rev-vdW-DF2 gives Si$_3$H$_8$* → SiH$_3$SiHSiH$_3$* + H* on Si-terminated RhSi(011) (MnP type, b < a < c) with 8.8 Cl nm⁻² preadsorbed (in-plane cell area 1.58 nm²) (remark: this method missed its lab check on clean surfaces' barriers; an adsorbed state may be short-lived; the barrier may be far too high, as the path may not begin at the reactant's lowest pose; the layer rearranges into a higher form than its reference, and a lower one may exist; the barrier may be too low, as DFT didn't follow the whole path) a reverse activation barrier from the separately adsorbed products of 2.00 eV. DFT (r2SCAN) gives C on Si's site at the Si core of the Frank partial of vacancy type in SiC in P63mc (4H polytype, Burgers vector 1/4[0001], line along ⟨11-20⟩, fault plane (0001), lowest core structure found, one defect per 12.3 Å of line) (remark: this method missed its lab check in Si) a binding energy to the dislocation (positive if they attract, Fermi level 0.57 eV above the valence band) of 2.15 eV and a binding energy to the dislocation (positive if they attract, Fermi level 1.74 eV above the valence band) of 1.75 eV. r²SCAN ΔSCF on r²SCAN+rVV10 geometries gives a surface Ru atom (bonded to 4 H and 9 Ru, and to Al of the adsorbate; 0.2 Å above the adsorbate-free surface's top heavy atom; one of 2 alike) beside intact adsorbed AlH3(NMe3) on H-covered Ru(0001) (θ = 1 ML, fcc sites) (adsorbate coverage of 0.99 per nm²) (remark: its lab check passed, but had no case like this) a core-level Ru 3d5/2 binding energy (from the Fermi level, calibrated to one measured line) of 279.97 eV, a core-level Ru 3d5/2 binding-energy shift (relative to the substrate's own line) of -0.03 eV, an initial-state part of the Ru 3d5/2 shift (relative to the substrate's own line) of -0.13 eV and a final-state (screening) part of the Ru 3d5/2 shift (relative to the substrate's own line) of 0.10 eV. CCSD(T)//ωB97X-D3(BJ) gives the gas-phase ion-pair formation e⁻ + ScCl2(NHtBu) → ScCl2⁻ + NHtBu⁺ (rearranged) + e⁻ (remark: not checked against measurements; spin-contaminated) a thermochemical threshold energy at 0 K of 7.89 eV. r²SCAN on HSE06 geometries predicts that the complex formed by a lanthanum dopant on an aluminum site and an yttrium dopant on an aluminum site in sapphire (Al$_2$O$_3$) (charge +1, spin 1/2, about C1 symmetry, nucleus: Al with 6 O at 1.79 to 2.01 Å, 1.97 Å from the atom with the most spin) (remark: the isotropic part lacks core polarization) has an isotropic ²⁷Al hyperfine coupling a of -12.5 MHz and an axial ²⁷Al hyperfine coupling b (A∥ = a + 2b) of 0.55 MHz. r²SCAN on HSE06 geometries gives a manganese dopant on a lanthanum site in hexagonal La$_2$O$_3$ in P-3m1, No. 164 (charge +1, spin 3/2, about Cs symmetry, nucleus: O with 1 Mn at 1.76 Å and 3 La at 2.41 to 2.44 Å, 1.76 Å from the atom with the most spin) (remark: this charge is never the stable one) a quadrupole coupling eQVzz/h of ¹⁷O of -5.85 MHz and a net spin on the atom (in its Voronoi cell) of 0.045 electrons. transition-state theory with Eckart tunneling on ωB97M-V//ωB97X-D3(BJ) gives the homogeneous gas-phase protolytic reaction between Ta(OH)F$_4$ and H$_2$O producing Ta(OH)$_2$F$_3$ and HF (remark: this method missed its lab check on rates) a log10 of the reaction probability per collision (100 °C, high-pressure limit) of -6.3, a log10 of the reaction probability per collision (200 °C, high-pressure limit) of -5.9, a log10 of the reaction probability per collision (300 °C, high-pressure limit) of -5.6 and a log10 of the reaction probability per collision (400 °C, high-pressure limit) of -5.3. HSE06-D3(BJ)//r²SCAN+rVV10 predicts that the reaction O-H* + InCp → O-In* + CpH (first ligand exchange) on hydroxylated rutile SnO$_2$(110) with 4.7 on-top OH and 4.7 bridging OH per square nanometre (A = 1.29 nm² per surface cell) (remark: r2SCAN+rVV10 missed its lab check on barriers; a higher saddle may lie on the way; its electronic state is in doubt; sensitive to the slab's thickness; the path was followed in a higher electronic state) has an activation barrier (from the adsorbed state) of 0.68 eV, a transition-state energy (relative to the separated reactants) of -0.31 eV and a reverse barrier (from the adsorbed products) of 0.64 eV. harmonic transition-state theory on r²SCAN+rVV10//rev-vdW-DF2 predicts that the reaction ScCp2Cl* → Sc(cyclo[CCHCHCHCH])CpCl* + H* on Al/Sc-terminated Al3Sc(111) precovered with 10.3 H per nm² (in-plane cell area 2.03 nm²) (remark: the same calculation in rev-vdW-DF2 missed its lab check on clean surfaces' barriers; may be too fast, as any rise to the separated fragments isn't counted) has a log10 of the forward rate constant in s⁻¹ (200 °C) of 0.5, a log10 of the forward rate constant in s⁻¹ (300 °C) of 2.6 and a log10 of the forward rate constant in s⁻¹ (400 °C) of 4.0. DFT (r2SCAN) predicts that an O atom (neighbours Zn at 1.93 Å (which has 4 O), Zn at 1.98 Å (4 O), Zn at 1.99 Å (3 O), Zn at 2.23 Å (4 O); 3.94 Å from the defect) at an O vacancy (charge +2; the missing O was bonded to 4 Zn; nearest metals Zn at 2.0 Å, Zn at 2.2 Å, Zn at 2.6 Å, Zn at 2.9 Å and Zn at 3.3 Å) in amorphous Ga-Zn oxide (Ga:Zn = 1:5) (remark: such values missed their lab check; a learned potential made the glass) has a quadrupole coupling C_Q of ¹⁷O of -2.09 MHz and a field-gradient asymmetry η of 0.57. HISS predicts that interstitial H in amorphous In-Si oxide (In:Si = 14:1) (152-atom sample no. 5) (remark: a learned potential made the glass; the activation energy is too high, to judge by measurements on In-Ga-Zn oxides) has a long-range migration barrier from the deepest site (charge +1) of 1.53 eV. PBEsol on HSE06 geometries gives Ge on In's site next to Mg on In's site in bixbyite In2O3 in Ia-3 (charge +1, spin 1/2, on the In site with 6 O at a mean 2.18 Å and the In site with 6 O at a mean 2.19 Å, about C1 symmetry, nucleus: O with 1 Mg at 2.09 Å and 3 In at 2.21 to 2.23 Å, 2.53 Å from the atom with the most spin) (remark: a lower, rearranged state exists) an isotropic ¹⁷O hyperfine coupling a of -19.7 MHz, an axial ¹⁷O hyperfine coupling b (A∥ = a + 2b) of -33.1 MHz, a quadrupole coupling eQVzz/h of ¹⁷O of -3.05 MHz and a net spin on the atom (in its Voronoi cell) of 0.212 electrons. RPBE on r²SCAN geometries predicts that Zr on Ni's site in amorphous Ni50Zr50 (mean over sites) (remark: the same calculation in r2SCAN missed its lab check; a learned potential made the glass; only 1 site gave a value; sites were chosen for an easy hop of the host's atom) has an activation energy of the vacancy hop relative to Ni's own (barrier difference less binding) of -0.55 eV. DFT (LDA) predicts that an antiparallel bilayer of MgCl2 on ZrS2 sliding from AbC AcB to AbC BaC stacking (sites lettered from the bottom, anions in capitals, strained to a common lattice) (remark: not checked against measurements; the LDA lacks long-range dispersion) has an interlayer binding energy (in AbC AcB stacking) of 8.52 meV/Å². RPBE ΔSCF on r²SCAN+rVV10 geometries predicts that a surface Co atom (bonded to 9 Co, and to 2 C of the adsorbate; 0.3 Å above the adsorbate-free surface's top heavy atom) beside intact adsorbed CoCp(CO)2 on bare Co(0001) surface (adsorbate coverage of 1.19 per nm²) (remark: its lab check passed, but had no case like this; its calibration, in a metal, may not carry over; about the mean of a spin-split line) has a core-level Co 2p3/2 binding energy (from the Fermi level, calibrated to one measured line) of 778.16 eV. DFT (PBEsol) gives a 3-atom Nb cluster on bare TiN(111), ending in Ti (lowest form found, unreacted with the surface) (remark: the same calculation in r2SCAN+rVV10 missed its lab check; includes a change of the slab's own moment; the slab's magnetism may be an artefact) a binding energy per atom against isolated adatoms (positive if bound) of 0.86 eV and an energy per atom relative to the bulk metal of 0.94 eV. hybrid DFT (HSE06) gives an iridium dopant on a gallium site in monoclinic ZnGaInO$_4$ in P2/m, No. 10 (Ga and Zn ordered in rows, charge 0, spin 1, about Cs symmetry, nucleus: Ga with 5 O at 1.86 to 2.21 Å, 3.39 Å from the atom with the most spin, mean of 2 alike) a quadrupole coupling eQVzz/h of ⁶⁹Ga of 13.6 MHz, a field-gradient asymmetry η of 0.51, a net spin on the atom (in its Voronoi cell) of 0.011 electrons, a net s spin on the atom (in its PAW sphere) of 0.005 electrons, a net p spin on the atom (in its PAW sphere) of 0.006 electrons and a net d spin on the atom (in its PAW sphere) of 0.003 electrons. DFT (r2SCAN) predicts that the complex formed by silicon at a substitutional site and the lithium interstitial in Ge (at the measured lattice, charge +1, C2v symmetry, local vibrational mode: the 6th highest of 6, shared by the defect's Si and Li) has a harmonic wavenumber of 348 cm-1, a harmonic wavenumber (⁶Li in place of ⁷Li at the defect's Li) of 352 cm-1 and a harmonic wavenumber (³⁰Si in place of ²⁸Si at the defect's Si) of 340 cm-1. hybrid DFT (HSE06) gives a near-interface H interstitial at Al$_2$O$_3$ on Al$_{0.25}$Ga$_{0.75}$N(0001) (2.1 Å into amorphous Al$_2$O$_3$ from interface 2 (N face, (000-1), of Al$_{0.25}$Ga$_{0.75}$N against Al$_2$O$_3$), bonded to 1 O at charge +1 and to 2 Al at charge -1, E$_F$ at the Al$_{0.25}$Ga$_{0.75}$N VBM, vs. H$_2$ molecules) (remark: one site in one model; not checked against measurements) a formation energy (charge +1) of -1.82 eV and a formation energy (charge 0) of 2.56 eV. r²SCAN+rVV10 gives the antipolar Pbca phase of ZrO$_2$ with Gd substituted on 12.5% of the cation sites and 3.12% of the O sites vacant for charge compensation (on a (111) polar-phase template at 0% epitaxial strain, in its own energetically favored orientation, one Zr$_{28}$Gd$_4$O$_{62}$ quasirandom configuration) a volume per cation site of 34.64 Å³ and a mean in-plane stress (positive if tensile) of -0.2 GPa. DFT (r2SCAN) gives H in an interstitial site at the Ti(0001)/tetragonal MoSi$_2$(110) coincidence interface (areal solute density 1/0.71 nm⁻², commensurate 4:9 surface cells, θ = 0.1°, ε(Ti) = 2.8%, 2.5%) (remark: this method missed its lab check; an idealized interface, with no sites tried inside the Ti; the conductor would break within itself first) a Rice-Wang change in the work of separation per solute atom (negative if embrittling) (solute on the Ti fracture surface) of -0.44 eV and a change in the work of separation per area (solute on the Ti fracture surface) of -0.10 J/m². r²SCAN ΔSCF on r²SCAN+rVV10 geometries predicts that a surface Ti atom (bonded to 5 O, and to F of the adsorbate; 1.7 Å below the adsorbate-free surface's top heavy atom; one of 2 alike) beside intact adsorbed SiF4 on hydroxylated (001) surface of anatase TiO$_2$ with 4.7 terminal OH groups per nm² (adsorbate coverage of 0.78 per nm²) (remark: its lab check passed, but had no case like this; the real surface's full reconstruction is left out; its calibration, in a metal, may not carry over; less sure for a transition metal in a compound) has a core-level Ti 2p3/2 binding energy (from the vacuum level of the adsorbate-free surface, calibrated to one measured line) of 463.61 eV. LAK on r²SCAN geometries gives an O atom (bonded to 3 Ga; 3.20 Å from the defect) at an O vacancy holding one H (charge -1; as H on metal; the missing O was bonded to 2 In and 1 Ga; nearest metals Ga at 1.5 Å, In at 1.8 Å, In at 2.3 Å, Ga at 3.0 Å and Ga at 3.3 Å) in amorphous In-Ga-O with In:Ga = 1:1 (remark: such values missed their lab check; a learned potential made the glass; it may ionize in a larger cell; metals trap two of the electrons, and in HSE06 such forms are almost never as stable as charge +1) a quadrupole coupling C_Q of ¹⁷O of 4.72 MHz. DFT (r2SCAN) predicts that AlAs:Si (F-43m, [Si] = 1.4×10²¹ cm⁻³, 6.25% of the As sublattice) (neutral dopants on a regular lattice, r2SCAN cell of the dopant-free crystal, SOC off) (remark: the same calculation in HSE06 missed its lab check; the mass is rough, as the band is strongly mixed) has an optical effective mass of the holes of 0.564 m_e and a unscreened plasma energy of 1.83 eV. HSE06 on r²SCAN geometries gives a Zn atom (bonded to 4 O; 3.97 Å from the defect) at interstitial H (charge +1; as a hydroxyl; nearest metals Zn at 2.4 Å, In at 2.7 Å, In at 2.7 Å, Zn at 2.9 Å and Zn at 3.0 Å) in amorphous phase of In-Ga-Zn-O with 2:1:3 cation stoichiometry (remark: such values missed their lab check; a learned potential made the glass) a quadrupole coupling C_Q of ⁶⁷Zn of 15.6 MHz. r²SCAN+rVV10 gives Mg-Sn co-doped wurtzite AlN with 8.33% Mg and 8.33% Sn on the cation sites (unstressed, one Al$_{40}$Mg$_4$Sn$_4$N$_{48}$ SQS, uniform polarity inversion across the flat-layer hexagonal state) a mean travel of the anions relative to the cations of 1.184 Å and an effective charge of an anion over its travel of -2.98 e. DFT (PBEsol) gives the band of the O-H stretch of hydrogen-bonded OH bonded to Hf and Si (one mode per cell) at the reacting site before the step O-HfI3* + NH3 → O-HfI2(NH2)* + HI (earlier: HfI4 binds at O-H and loses I as HI) on (101)-oriented alpha-cristobalite SiO$_2$ with 4.9 Q3 Si-OH surface sites per nm² (in-plane cell area of 1.6 nm²) (remark: such values missed their lab check in r2SCAN+rVV10) a harmonic wavenumber of 3184 cm-1. B3LYP-D4/C-PCM gives the first intermediate in the aqueous cleavage of the Si-Ge bond of Si(OH)3-Ge(SiH3)3 (a cluster model of SiGe) by HF2⁻ (3 further explicit waters, etchant at 1 mol/L, associative path; at this point: adduct) a Si-Ge distance (bond to the leaving group) of 2.409 Å, a Si-F distance (new bond) of 1.761 Å and an angle between the new bond and the bond to the leaving group of 88 degrees. transition-state theory with Eckart tunneling on r²SCAN-D4//ωB97X-D3(BJ) predicts that the metathesis reaction WH(O)F$_3$ + BH$_3$ → WH$_2$(O)F$_2$ + BH$_2$F in the gas phase (remark: not checked against measurements; in ωB97M-V at 300 °C it's limited by collisions, so only an upper bound; overstated, as the saddle lies below the reactants) has a log10 of the rate constant in cm³ molecule⁻¹ s⁻¹ (100 °C, high-pressure limit) of -9.2, a log10 of the rate constant in cm³ molecule⁻¹ s⁻¹ (200 °C, high-pressure limit) of -9.3, a log10 of the rate constant in cm³ molecule⁻¹ s⁻¹ (300 °C, high-pressure limit) of -9.6 and a log10 of the rate constant in cm³ molecule⁻¹ s⁻¹ (400 °C, high-pressure limit) of -10.0. r²SCAN+rVV10//rev-vdW-DF2 gives H$_2$_ad on the IrAl(110) facet terminated by both Al and Ir in the presence of 3.9 preadsorbed aluminum atoms per nm² (in-plane cell area 1.02 nm²) (remark: the same calculation in rev-vdW-DF2 missed its lab check on clean surfaces) an adsorption energy (negative if bound) of -0.06 eV. PBE0-D3(BJ)/SMD//B3LYP-D4 gives the silicon nitride wet-etch step in which water, aided by NH$_3$, cleaves the Si-N bond of the model cluster Si(NH$_2$)(OH)$_2$-NHSiH$_3$ in aqueous solution (explicit solvation by 3 further H2O, 1 mol dm⁻³ etchant, by an associative mechanism) (remark: this method missed its lab check; in ωB97M-V/SMD it lies below a neighboring minimum, so is no barrier from that side) a Gibbs energy of the second transition state relative to the separated reactants (H transfer, 25 °C) of 9.9 kJ/mol and a Gibbs energy of the fifth transition state relative to the separated reactants (Si-N breaks, 25 °C) of 19.6 kJ/mol. ωB97M-V/SMD//B3LYP-D4 predicts that the second transition state for Si–O bond cleavage in SiF$_3$-OSi(OH)$_3$ (SiO$_2$ cluster model) by H$_3$PO$_4$ in aqueous solution (no further explicit waters, etchant at 1 mol/L, associative path; at this point: H transfer) has a Si-O Wiberg bond order (bond to the leaving group) of 0.47, an intrinsic atomic orbital charge on the central Si of 2.05 e and an intrinsic atomic orbital charge on the leaving O of -0.92 e.